DFT results

With r²SCAN, we obtain for Sc<sub>Nb</sub> in L12 Ru<sub>3</sub>Nb (1 in every 8 substituted) a lattice constant a of 3.876 angstrom, a mean distance between the dopant and its 12 nearest neighbours of 2.778 angstrom and a change in average atomic volume of 0.349 %. Calculations on Sc6InGa in P4/mmm with r²SCAN yield a lattice constant a of 4.457 angstrom and a cell length c of 8.882 angstrom. Calculations on monoclinic hafnium titanium vanadium selenide (HfTiV<sub>2</sub>Se<sub>8</sub>) in C2/m with r2SCAN+D3(BJ) yield a lattice constant a of 13.63 angstrom, a unit-cell edge length b of 3.525 angstrom, a cell length c of 12.24 angstrom, a ρ of 6.062 g cm⁻³, an average nearest-neighbour interatomic distance of 2.537 angstrom and a β (conventional cell) of 116.6 °. Calculations on a substitutional vanadium impurity at the Mo site (site 2 of 3) in monoclinic Mo<sub>3</sub>WS<sub>2</sub>Se<sub>6</sub> in Pm (1 in every 6 substituted) with r2SCAN+rVV10 yield a lattice constant a of 5.665 angstrom, a unit-cell edge length b of 3.276 angstrom, a cell length c of 12.88 angstrom, a mean distance between the dopant and its 6 nearest neighbours of 2.472 angstrom and a change in average atomic volume of -0.618 %. Calculations on In substituting for Al (5-fold site) in La2CuGa4Al3 in C222 (1 in 9) with r²SCAN yield a lattice constant a of 6.159 angstrom, a unit-cell edge length b of 6.161 angstrom, a cell length c of 10.64 angstrom, a mean distance between the dopant and its 5 nearest neighbours of 2.706 angstrom and a change in average atomic volume of 1.381 %. Calculations on TiTa2W3 in P4/mmm with r²SCAN yield a lattice constant a of 3.217 angstrom and a cell length c of 9.579 angstrom. With r²SCAN, we obtain for tetragonal Nb-Co-Pt compound NbCo<sub>2</sub>Pt in P4/mmm a lattice constant a of 3.809 angstrom and a cell length c of 3.631 angstrom. Calculations on Bi<sub>Ga</sub> in D03 GaFe<sub>3</sub> (1 in every 8 substituted) with r²SCAN yield a lattice constant a of 5.844 angstrom, a mean distance between the dopant and its 8 nearest neighbours of 2.643 angstrom and a change in average atomic volume of 2.595 %. Calculations on rhombohedral Al<sub>2</sub>InB<sub>2</sub>As<sub>5</sub> in R3m with r²SCAN yield a lattice constant a of 3.818 angstrom and a cell length c of 48.10 angstrom. With r²SCAN, we obtain for Zr substituting for Te in TeO3 in R-3c (1 in 8) a lattice constant a of 4.995 angstrom, a cell length c of 13.32 angstrom, a mean distance between the dopant and its 6 nearest neighbours of 2.052 angstrom and a change in average atomic volume of 3.987 %. With r²SCAN, we obtain for Ag<sub>Cu</sub> in chalcopyrite copper aluminum telluride (1 in every 8 substituted) a lattice constant a of 6.079 angstrom, a cell length c of 12.03 angstrom, a mean distance between the dopant and its 4 nearest neighbours of 2.741 angstrom and a change in average atomic volume of 1.437 %. With r²SCAN, we obtain for rhombohedral Co-Cu compound Co<sub>7</sub>Cu in R-3m a lattice constant a of 2.483 angstrom and a cell length c of 48.99 angstrom. With rev-vdW-DF2, we obtain for rhombohedral germanium diiodide in R-3m a lattice constant a of 4.234 angstrom and a cell length c of 20.79 angstrom. Calculations on V substituting for Mn in MnAl12 in Im-3 (1 in 4) with r²SCAN yield a lattice constant a of 7.442 angstrom, a mean distance between the dopant and its 12 nearest neighbours of 2.666 angstrom and a change in average atomic volume of 1.097 %. Calculations on Mg<sub>Ga</sub> (site 3 of 4) in orthorhombic Ga<sub>4</sub>InP<sub>4</sub>As in Imm2 (1 in every 12 substituted) with r²SCAN yield a lattice constant a of 3.968 angstrom, a unit-cell edge length b of 3.919 angstrom, a cell length c of 28.31 angstrom, a mean distance between the dopant and its 4 nearest neighbours of 2.525 angstrom and a change in average atomic volume of 1.077 %. Calculations on N<sub>O</sub> (next to 2 Cu) in orthorhombic barium copper oxide (Ba<sub>2</sub>CuO<sub>3</sub>) in Immm (6.67% N-doped) with r²SCAN yield a lattice constant a of 3.790 angstrom, a unit-cell edge length b of 4.163 angstrom, a cell length c of 13.03 angstrom, a mean distance between the dopant and its 2 nearest neighbours of 1.983 angstrom and a change in average atomic volume of 0.635 %.